First-principles data

[Co(SO4)(H2O)5]+ in aqueous media (octahedral, singlet, ligand bound by 1 sulfuryl O; ligand, in any protonation state: sulfate) was studied in B3LYP-D4/C-PCM with no outer waters, where its bond length from Co to the ligand's sulfuryl O equals 1.884 Å, its distance from Co to the nearest coordinated water oxygen equals 1.915 Å and its Co–H2O bond length (max) equals 1.942 Å.